First-principles data

crystal, case, theory, isotropic ¹⁴N hyperfine coupling a [MHz], axial ¹⁴N hyperfine coupling b (A∥ = a + 2b) [MHz], quadrupole coupling eQVzz/h of ¹⁴N [MHz], field-gradient asymmetry η, net spin on the atom (in its Voronoi cell) [electrons], net s spin on the atom (in its PAW sphere) [electrons]
β-N4Si3, "carbon dopant on a silicon site, charge +1, spin 1/2, about Cs symmetry, nucleus: N with 3 Si at 1.73 Å, 2.8 Å from the atom with the most spin, mean of 2 alike", HSE06 hybrid DFT, 1.25, 1.11, -2.31, 0.09, 0.015, 0.001